orthorhombic Y₃Sb₂S (space group No. 71); r2SCAN+rVV10; volume: 26.7 Å³ per atom
trigonal ordered W₀.₅Mo₀.₅Te₀.₅Se₁.₅ (space group No. 156); r2SCAN+rVV10; volume: 21.8 Å³ per atom